DFT results

Ga4Mn in Im-3m, +2% biaxial strain in the (001) plane, other dimensions held
functional: r²SCAN
mean distance to the nearest neighbour: 2.445 Å
shortest distance from Mn to its first shell of neighbours: 2.445 Å
longest distance from Mn to its first shell of neighbours: 2.445 Å

AlBiHg2O6 in R3, on the lattice of Cd2AlBiO6
functional: r²SCAN
mean distance to the nearest neighbour: 1.989 Å
mean distance from the Hg site to its 6 nearest neighbours: 2.394 Å

Al2Ni3PdTi2 in P-4m2, +1.5% shear strain between [001] and [100]
functional: r²SCAN
mean distance to the nearest neighbour: 2.527 Å
shortest distance from Pd to its first shell of neighbours: 2.571 Å
longest distance from Pd to its first shell of neighbours: 2.630 Å

Lu4O4S3 in Amm2, on the lattice of Y4S3O4
functional: r²SCAN
mean distance to the nearest neighbour: 2.266 Å
mean distance from the Lu site to its 4 nearest neighbours: 2.229 Å

sulfur dioxide (SO2) in P2_12_12_1, +1.5% shear strain between [001] and [010]
functional: HSE06+D3
mean distance to the nearest neighbour: 1.423 Å
shortest distance from S to its first shell of neighbours: 1.422 Å
longest distance from S to its first shell of neighbours: 1.425 Å

AgZn2GaSe4 in I-42m, +2.4% uniaxial strain along [110], other dimensions held
functional: HSE06
mean distance to the nearest neighbour: 2.476 Å
shortest distance from Zn to its first shell of neighbours: 2.495 Å
longest distance from Zn to its first shell of neighbours: 2.513 Å

copper indium sulfide (CuInS2) in I-42d, on the lattice of CuInSe2
functional: r²SCAN
mean distance to the nearest neighbour: 2.487 Å
mean distance from the S site to its 4 nearest neighbours: 2.519 Å

V4FeW3 in Im-3m, +3.6% shear strain between [110] and [001]
functional: r²SCAN
mean distance to the nearest neighbour: 2.571 Å
shortest distance from V to its first shell of neighbours: 2.571 Å
longest distance from V to its first shell of neighbours: 2.660 Å